Calculated properties

hcp Cd, uniaxially strained by +2.25% along [11-20]
functional: PET-MAD-S 1.6 (machine-learned potential)
energy relative to the unstrained cell: 0.646 meV/atom
uniaxial stress, positive in tension: 0.586 GPa

LiNbO3-type ZnGeO3 (R3c), -2% biaxial strain in the (10-10) plane
functional: PET-OMat-S+D3(BJ) (machine-learned potential)
energy relative to the unstrained cell: 8.954 meV/atom
mean in-plane stress, positive in tension: -7.559 GPa